First-principles data

We ran DFT-r2SCAN on LaYCo2Sn2C [Cm] and found that its C-2p N(EF) per eV per C atom is 0.24.
We ran DFT-r2SCAN on GdCoGe [Pnma] and found that its Gd-5d N(EF) per eV per Gd atom is 0.33, its Gd-4f N(EF) per eV per Gd atom is 0.023, its Co-3d N(EF) per eV per Co atom is 0.74, its Ge-4s N(EF) per eV per Ge atom is 0.018 and its Ge-4p N(EF) per eV per Ge atom is 0.23.
When Ti5MnRh4 [P4/mmm] is calculated with DFT-r2SCAN, the Ti-3d N(EF) per eV per Ti atom is 0.60, the Mn-3d N(EF) per eV per Mn atom is 0.13 and the Rh-4d N(EF) per eV per Rh atom is 0.30.
When NiVSe4 [Cm] is calculated with r2SCAN+rVV10, the Ni-3d N(EF) per eV per Ni atom is 0.22, the V-3d N(EF) per eV per V atom is 0.79 and the Se-4p N(EF) per eV per Se atom is 0.31.
We ran DFT-r2SCAN on CaY3Ru2 [P4/mmm] and found that its Ca-3d N(EF) per eV per Ca atom is 0.60, its Y-4d N(EF) per eV per Y atom is 0.47 and its Ru-4d N(EF) per eV per Ru atom is 0.34.
When Hf3Pd2Cu [P4/mmm] is calculated with DFT-r2SCAN, the Hf-5d N(EF) per eV per Hf atom is 1.28, the Pd-4d N(EF) per eV per Pd atom is 0.31 and the Cu-3d N(EF) per eV per Cu atom is 0.21.
We ran DFT-r2SCAN on La2FeGa2Ge4 [I4/mmm] and found that its Ge-4p N(EF) per eV per Ge atom is 0.26.
We ran DFT-r2SCAN on Sr2CuIn8 [P4/mmm] and found that its Sr-4d N(EF) per eV per Sr atom is 0.55, its Cu-3d N(EF) per eV per Cu atom is 0.15, its In-5s N(EF) per eV per In atom is 0.10 and its In-5p N(EF) per eV per In atom is 0.43.
We ran DFT-r2SCAN on CsLiAm2O4 [Cmcm] and found that its Am-6d N(EF) per eV per Am atom is 0.041, its Am-5f N(EF) per eV per Am atom is 0.77 and its O-2p N(EF) per eV per O atom is 0.053.
When Ag2AuZn [P4/mmm] is calculated with DFT-r2SCAN, the Ag-4d N(EF) per eV per Ag atom is 0.049, the Au-5d N(EF) per eV per Au atom is 0.075 and the Zn-3d N(EF) per eV per Zn atom is 0.004.
When Pt2B [Pnnm] is calculated with DFT-r2SCAN, the Pt-5d N(EF) per eV per Pt atom is 0.16 and the B-2p N(EF) per eV per B atom is 0.15.
When Pd15PtSn4 [P4/mmm] is calculated with DFT-r2SCAN, the Pd-4d N(EF) per eV per Pd atom is 0.35, the Pt-5d N(EF) per eV per Pt atom is 0.66, the Sn-5s N(EF) per eV per Sn atom is 0.041 and the Sn-5p N(EF) per eV per Sn atom is 0.14.